Calculated properties

formula; system; functional; remark; shortest adsorbate-surface B(ads)···H(surf) contact (non-bonded) [Å]; largest change in B-F bond length on adsorption [Å]
BF₃ on Si₀.₅Ge₀.₅(100)-(2×1):H, one H on every dimer atom; coverage 0.82 per nm², intact; r2SCAN+rVV10; one random arrangement of the alloy; 2.45; 0.006